r2SCAN+rVV10 gives MoCl5 adsorbed on a full inhibitor layer of CF3COOH (bound by CF3COOH → C2OF3* + O* + ½ H2; 3.9 per nm²), less one molecule per cell, on clean Mo(110) (1.54 nm² cell) (remark: the inhibitors move aside, over an unknown barrier) a closest Cl···Mo contact, Cl of the molecule to Mo of the surface of 2.46 Å, a height of the precursor Mo atom above the topmost heavy atom of the undisturbed layer of -1.2 Å and a Bader net charge of the adsorbate of -1.06 e.